the sublimation 1/2 Ta2(OiPr)8(OMe)2(s) → TaC13H31O5(g) (molecular solid crystallizing in P-1, primitive cell containing 1 formula unit) was studied in rev-vdW-DF2 (remark: this method missed its lab check on differences between like compounds; this functional's sublimation energies depend on the pseudopotentials), where its ΔE_sub (static, no vibrations) equals 152.4 kJ/mol and its ΔH_subl at T = 298 K equals 148.2 kJ/mol.
solid Ti(O2CtBu)3(OtBu) (molecular crystal, P21, Z = 2 (primitive cell)) was studied in r2SCAN-D4//rev-vdW-DF2 (remark: the same calculation in rev-vdW-DF2 missed its lab check on differences between like compounds), where its ΔE_sub (static, no vibrations) equals 119.4 kJ/mol, its molar enthalpy of sublimation at T = 298 K, taken as the electronic sublimation energy minus 2RT equals 114.5 kJ/mol and its D4 London dispersion contribution to the sublimation energy (no vibrations) equals 80.0 kJ/mol.
solid Os(C5H5)2 (molecular crystal, space group Pnma, 4 formula units per primitive cell, hypothetical packing copied from the Ru analogue) was studied in r2SCAN-D4//rev-vdW-DF2 (remark: the same calculation in rev-vdW-DF2 missed its lab check on differences between like compounds), where its ΔE_sub (static, no vibrations) equals 88.1 kJ/mol, its ΔH_subl at T = 298 K equals 81.8 kJ/mol and its D4 London dispersion contribution to the sublimation energy (no vibrations) equals 51.2 kJ/mol.
Within r2SCAN+rVV10//rev-vdW-DF2, solid In(C14H26N3)(Me)2 (C14H26N3 has SMILES CC(C)(C)NCc1ccc(CNC(C)(C)C)[n-]1) (hypothetical molecular crystal built by substitution into the Al analogue's structure, P-1, 2 f.u. per primitive cell) (remark: the same calculation in rev-vdW-DF2 missed its lab check on differences between like compounds; the real compound may be bridged, and far less volatile) is found to have a ΔE_sub (static, no vibrations) of 149.4 kJ/mol and a molar enthalpy of sublimation at T = 298 K, taken as the electronic sublimation energy minus 2RT of 144.5 kJ/mol.
Within rev-vdW-DF2, solid Zr(C5H5)(NMe2)2Cl (hypothetical molecular crystal built by substitution into the Ti analogue's structure, P21/c, 4 f.u. per primitive cell) (remark: this method missed its lab check on differences between like compounds; this functional's sublimation energies depend on the pseudopotentials) is found to have a ΔE_sub (static, no vibrations) of 98.1 kJ/mol, a molar enthalpy of sublimation at T = 298 K, taken as the electronic sublimation energy minus 2RT of 93.1 kJ/mol, a cohesive energy of the crystal relative to unrelaxed molecules of 104.1 kJ/mol and an energy of the gas-phase optimised molecule relative to the isolated molecule in its crystal conformation of -6.0 kJ/mol.
solid Ti(C4H12AsClN2)(NMe2)Cl3 (C4H12AsClN2 has SMILES CN(C)[As](Cl)N(C)C) (molecular crystal, sp. gr. P21/c, Z(primitive) = 4) was studied in r2SCAN-D4//rev-vdW-DF2 (remark: the same calculation in rev-vdW-DF2 missed its lab check on differences between like compounds), where its ΔE_sub (static, no vibrations) equals 116.9 kJ/mol, its molar enthalpy of sublimation at T = 298 K, taken as the electronic sublimation energy minus 2RT equals 111.9 kJ/mol and its D4 London dispersion contribution to the sublimation energy (no vibrations) equals 65.1 kJ/mol.
Within r2SCAN+rVV10//rev-vdW-DF2, solid Gd(C8H17N2)3 (C8H17N2 has SMILES CC[N-]C(C)=NC(C)(C)C) (molecular crystal, sp. gr. P21/c, Z(primitive) = 4) (remark: the same calculation in rev-vdW-DF2 missed its lab check on differences between like compounds) is found to have a ΔE_sub (static, no vibrations) of 161.9 kJ/mol and a molar enthalpy of sublimation at T = 298 K, taken as the electronic sublimation energy minus 2RT of 156.9 kJ/mol.
Within r2SCAN-D4//rev-vdW-DF2, the solid phase of HfBr4 (molecular crystal, space group Pa-3, 8 formula units per primitive cell, hypothetical packing copied from the Ti analogue) (remark: the same calculation in rev-vdW-DF2 missed its lab check on differences between like compounds; the real compound may be bridged, and far less volatile) is found to have a ΔE_sub (static, no vibrations) of 50.0 kJ/mol, a ΔH_subl at T = 298 K of 45.1 kJ/mol and a D4 London dispersion contribution to the sublimation energy (no vibrations) of 31.7 kJ/mol.
Within PBE0-D4//rev-vdW-DF2, the vaporization of solid ZnCl2 according to 2 ZnCl2(s) → Zn2Cl4(g) (framework structure, space group P21/c, 12 formula units per primitive cell) (remark: the same calculation in rev-vdW-DF2 missed its lab check on differences between like compounds) is found to have a ΔE_sub (static, no vibrations) of 207.0 kJ/mol and a ΔH_subl at T = 298 K of 202.1 kJ/mol.
Within PBE0-D4//rev-vdW-DF2, solid Zr(C16H20)(BH4)2 (C16H20 has SMILES CC(C)(c1ccc[cH-]1)C(C)(C)c1ccc[cH-]1) (molecular crystal, space group P-1, 2 formula units per primitive cell) (remark: the same calculation in rev-vdW-DF2 missed its lab check on differences between like compounds) is found to have a ΔE_sub (static, no vibrations) of 112.3 kJ/mol, a molar enthalpy of sublimation at T = 298 K, taken as the electronic sublimation energy minus 2RT of 107.4 kJ/mol and a D4 London dispersion contribution to the sublimation energy (no vibrations) of 103.9 kJ/mol.
Within rev-vdW-DF2, solid Zn(phen)(acac)2 (molecular crystal, space group Pbcn, 4 formula units per primitive cell) (remark: this method missed its lab check on differences between like compounds; this functional's sublimation energies depend on the pseudopotentials) is found to have a ΔE_sub (static, no vibrations) of 193.8 kJ/mol, a molar enthalpy of sublimation at T = 298 K, taken as the electronic sublimation energy minus 2RT of 188.8 kJ/mol, a cohesive energy of the crystal relative to unrelaxed molecules of 210.1 kJ/mol and an energy of the gas-phase optimised molecule relative to the isolated molecule in its crystal conformation of -16.3 kJ/mol.
solid Cu2(C6H10)2(C2O4) (C6H10 has SMILES CCC#CCC, C2O4 has SMILES O=C([O-])C(=O)[O-]) (molecular crystal, sp. gr. P21/c, Z(primitive) = 2) was studied in PBE0-D4//rev-vdW-DF2 (remark: the same calculation in rev-vdW-DF2 missed its lab check on differences between like compounds), where its ΔE_sub (static, no vibrations) equals 164.8 kJ/mol, its ΔH_subl at T = 298 K equals 160.9 kJ/mol and its D4 London dispersion contribution to the sublimation energy (no vibrations) equals 159.2 kJ/mol.
the solid phase of SbF3 (molecular crystal, space group Ama2, 2 formula units per primitive cell) was studied in rev-vdW-DF2 (remark: this method missed its lab check on differences between like compounds; the crystal's bond lengths may be wrong, to judge by measurements; this functional's sublimation energies depend on the pseudopotentials), where its ΔE_sub (static, no vibrations) equals 112.3 kJ/mol, its ΔH_subl at T = 298 K equals 108.8 kJ/mol, its cohesive energy of the crystal relative to unrelaxed molecules equals 169.5 kJ/mol and its energy of the gas-phase optimised molecule relative to the isolated molecule in its crystal conformation equals -57.3 kJ/mol.
Within r2SCAN-D4//rev-vdW-DF2, solid Ti(C11H19O4)2(NEt2)2 (C11H19O4 has SMILES CC(C)(C)OC(=O)C=C([O-])OC(C)(C)C) (molecular crystal, P-1, Z = 4 (primitive cell), ordered model of the disordered structure) (remark: the same calculation in rev-vdW-DF2 missed its lab check on differences between like compounds) is found to have a ΔE_sub (static, no vibrations) of 136.6 kJ/mol, a molar enthalpy of sublimation at T = 298 K, taken as the electronic sublimation energy minus 2RT of 131.6 kJ/mol and a D4 London dispersion contribution to the sublimation energy (no vibrations) of 102.9 kJ/mol.
solid Ir(C8H8)(C5H5) (C8H8 has SMILES C1=CC=CC=CC=C1) (hypothetical molecular crystal built by substitution into the Co analogue's structure, P21/c, 4 f.u. per primitive cell) was studied in PBE0-D4//rev-vdW-DF2 (remark: the same calculation in rev-vdW-DF2 missed its lab check on differences between like compounds), where its ΔE_sub (static, no vibrations) equals 98.3 kJ/mol, its molar enthalpy of sublimation at T = 298 K, taken as the electronic sublimation energy minus 2RT equals 93.4 kJ/mol and its D4 London dispersion contribution to the sublimation energy (no vibrations) equals 102.5 kJ/mol.
Within PBE0-D4//rev-vdW-DF2, solid Sn(C12H26N2) (C12H26N2 has SMILES CC([N-]C(C)(C)C)C(C)[N-]C(C)(C)C) (molecular crystal, sp. gr. P21/c, Z(primitive) = 8) (remark: the same calculation in rev-vdW-DF2 missed its lab check on differences between like compounds) is found to have a ΔE_sub (static, no vibrations) of 94.1 kJ/mol, a molar enthalpy of sublimation at T = 298 K, taken as the electronic sublimation energy minus 2RT of 89.1 kJ/mol and a D4 London dispersion contribution to the sublimation energy (no vibrations) of 104.9 kJ/mol.